NiPt$_{3}$(102) (P4/mmm), terminated by Pt over NiPt
functional: r2SCAN
vertical relaxation of surface platinum (negative towards the centre of the slab): -0.06 Å

V$_{4}$Al$_{23}$(10$\bar{1}$0) (P6$_{3}$/mmc), terminated by V over 4 Al and 2 Al
functional: r2SCAN
vertical relaxation of surface vanadium (negative towards the centre of the slab): -0.24 Å

Cs$_{2}$TeO$_{4}$ (cesium tellurate) (Pnma), (001)-oriented surface, terminated by O over CsTeO
functional: r2SCAN
vertical relaxation of surface oxygen (negative towards the centre of the slab): -0.64 Å

LaGe5 (Immm), (001) surface, ending in 2 Ge over LaGe
functional: r2SCAN
vertical relaxation of surface germanium (negative towards the centre of the slab): -0.04 Å

CrNbSe$_{5}$(101) (P2$_{1}$/m), terminated by Se over Se, Se and Se
functional: r2SCAN+rVV10
vertical relaxation of surface selenium (negative towards the centre of the slab): 0.23 Å

Bi$_{3}$GaO$_{6}$(010) (Cmc2$_{1}$), terminated by 2 O over O
functional: r2SCAN
vertical relaxation of surface oxygen (negative towards the centre of the slab): -0.11 Å

HfCuSi$_{2}$(100) (P4/nmm), terminated by HfCuSi$_{2}$ over HfCuSi$_{2}$
functional: r2SCAN
vertical relaxation of surface hafnium (negative towards the centre of the slab): -0.11 Å
vertical relaxation of surface copper (negative towards the centre of the slab): -0.04 Å

V$_{3}$Te(100) (Pm$\bar{3}$n), terminated by half a layer of V over V$_{2}$Te
functional: r2SCAN
vertical relaxation of surface vanadium (negative towards the centre of the slab): -0.33 Å

ordered SrTe$_{0.2}$Se$_{0.8}$(310) (I4/m), terminated by Sr over Sr$_{3}$TeSe$_{4}$
functional: r2SCAN+rVV10
vertical relaxation of surface strontium (negative towards the centre of the slab): -0.07 Å

ZnSe$_{2}$O$_{5}$ (zinc diselenite) (C2/c), (010)-oriented surface, terminated by 2 O over ZnO
functional: r2SCAN
vertical relaxation of surface oxygen (negative towards the centre of the slab): 0.08 Å

ordered Sb$_{2}$Se$_{2.25}$S$_{0.75}$(012) (P$\bar{1}$), terminated by SeS over 4 Sb
functional: r2SCAN+rVV10
vertical relaxation of surface selenium (negative towards the centre of the slab): -0.06 Å
vertical relaxation of surface sulfur (negative towards the centre of the slab): -0.22 Å

BaMg$_{2}$Ti$_{2}$O$_{7}$(010) (Imm2), terminated by half a layer of BaO over TiO$_{2}$
functional: r2SCAN
vertical relaxation of surface barium (negative towards the centre of the slab): -0.29 Å
vertical relaxation of surface oxygen (negative towards the centre of the slab): -0.09 Å

antiperovskite Sr$_{3}$GeO(110) (Pnma), terminated by half a layer of Sr$_{4}$Ge$_{2}$ over Sr
functional: r2SCAN+rVV10
vertical relaxation of surface germanium (negative towards the centre of the slab): -0.22 Å

NdSeF(001) (P4/nmm), terminated by Se over Nd
functional: r2SCAN
vertical relaxation of surface selenium (negative towards the centre of the slab): 0.09 Å

layered perovskite Sr$_{2}$MoO$_{4}$(001), terminated by O over Sr
functional: r2SCAN
vertical relaxation of surface oxygen (negative towards the centre of the slab): -0.01 Å

ordered inverse spinel zinc orthostannate(100) (P4$_{1}$22), terminated by half a layer of Zn$_{2}$O$_{4}$ over ZnSn
functional: r2SCAN
vertical relaxation of surface oxygen (negative towards the centre of the slab): 0.09 Å
vertical relaxation of surface zinc (negative towards the centre of the slab): -0.28 Å

Chevrel-phase CuMo$_{3}$S$_{4}$(010) (P$\bar{1}$), terminated by Cu over S
functional: r2SCAN
vertical relaxation of surface copper (negative towards the centre of the slab): -1.00 Å

A15 Mo$_{3}$Ir(111), terminated by half a layer of Ir over 3 Mo
functional: r2SCAN
vertical relaxation of surface iridium (negative towards the centre of the slab): -0.28 Å

Fe$_{2}$AlO$_{4}$ spinel(100), terminated by half a layer of Fe$_{2}$O$_{4}$ over Al
functional: r2SCAN
vertical relaxation of surface iron (negative towards the centre of the slab): -0.48 Å
vertical relaxation of surface oxygen (negative towards the centre of the slab): 0.21 Å

SrTi(PO$_{4}$)$_{2}$(100) (C2/m), terminated by O over O
functional: r2SCAN
vertical relaxation of surface oxygen (negative towards the centre of the slab): 0.30 Å

In6TeO12 (R-3), (21-34) surface, ending in O over In6TeO10
functional: r2SCAN
vertical relaxation of surface oxygen (negative towards the centre of the slab): 0.17 Å

MgPd$_{2}$Cu(100) (Fm$\bar{3}$m), terminated by half a layer of Pd over MgCu
functional: r2SCAN
vertical relaxation of surface palladium (negative towards the centre of the slab): -0.23 Å

HoCoGa(100) (Pnma), terminated by Ho over Co
functional: r2SCAN
vertical relaxation of surface holmium (negative towards the centre of the slab): -0.22 Å

Sr$_{2}$Ga$_{2}$S$_{5}$(010) (Pbca), terminated by S over S and 2 Sr
functional: r2SCAN
vertical relaxation of surface sulfur (negative towards the centre of the slab): 0.11 Å

ordered TiGe$_{0.75}$Si$_{0.25}$(100) (P2$_{1}$/m), terminated by Ti$_{2}$GeSi over 2 Ge
functional: r2SCAN
vertical relaxation of surface germanium (negative towards the centre of the slab): 0.06 Å
vertical relaxation of surface silicon (negative towards the centre of the slab): -0.03 Å
vertical relaxation of surface titanium (negative towards the centre of the slab): -0.20 Å

Nb$_{3}$SiTe$_{6}$(010) (Pnma), terminated by 3 Te over Nb$_{3}$Si
functional: r2SCAN+rVV10
vertical relaxation of surface tellurium (negative towards the centre of the slab): 0.00 Å

MnSn$_{4}$Te$_{5}$(100) (I4), terminated by Te over Sn
functional: r2SCAN+rVV10
vertical relaxation of surface tellurium (negative towards the centre of the slab): -0.17 Å

Ba$_{2}$MgMoO$_{6}$(111) (Fm$\bar{3}$m), terminated by half a layer of Mg over BaO$_{3}$
functional: r2SCAN
vertical relaxation of surface magnesium (negative towards the centre of the slab): -0.50 Å

SrVF$_{6}$(1$\bar{1}$0) (P$\bar{1}$), terminated by F over F and F
functional: r2SCAN+U
vertical relaxation of surface fluorine (negative towards the centre of the slab): -0.03 Å

α-gallium fluoride(01$\bar{1}$2), terminated by half a layer of F over F and Ga
functional: r2SCAN
vertical relaxation of surface fluorine (negative towards the centre of the slab): 0.00 Å

K$_{3}$ZnH$_{5}$(100) (I4/mcm), terminated by K over 2 H
functional: r2SCAN
vertical relaxation of surface potassium (negative towards the centre of the slab): -0.09 Å

MnB$_{4}$ (manganese tetraboride) (Immm), (001)-oriented surface, terminated by 2 B over Mn
functional: r2SCAN
vertical relaxation of surface boron (negative towards the centre of the slab): -0.01 Å